Simulation summary

Crystal  Case  Functional  Remark  Result
amorphous 1:3:2 indium-gallium-zinc oxide  O atom (bonded to 2 Ga and 1 Zn at 1.85 to 1.98 Å), defect-free, quenched sample 3  HSE06 on r2SCAN geometries  such values missed their lab check; a learned potential made the glass  ¹⁷O quadrupole coupling constant (C_Q) 5.16 MHz
aqueous-phase [La(H3SiO4)(H2O)7]2+  square antiprismatic, singlet, ligand bound by 1 O, protonated at O ×3; ligand, in any protonation state: silicate  B3LYP-D4/C-PCM with no outer waters  -  largest harmonic wavenumber 3843 cm^-1
amorphous 3:2:1 indium-gallium-zinc oxide  O atom (bonded to 2 In and 1 Ga; 3.97 Å from the defect) at interstitial H (charge +1; as a hydroxyl; nearest metals Ga at 2.4 Å, In at 2.6 Å, In at 2.9 Å, In at 2.9 Å and In at 3.1 Å)  r2SCAN  not checked against measurements; a learned potential made the glass; includes a lasting rearrangement of the glass; without the cell's charged background, about 0.2 eV higher per unit of positive charge; with the core hole its sign may differ  initial-state oxygen 1s core-electron binding energy minus its mean value in the film without defects 0.17 eV; O 1s binding energy shift without final-state effects, relative to the same atom in the absence of the defect 0.04 eV
isolated slab with 8 metal-atom layers built from bulk ferroelectric Pca21 HfO2 in the (101) orientation  polar axis c, with 3 × (O replaced by NH) on each face per 36 Å² cell  r2SCAN+rVV10  not checked against measurements; it may have no barrier to the lower form; only metastable  distance between cation planes 7 and 8, counting from the positively polarised side 1.601 Å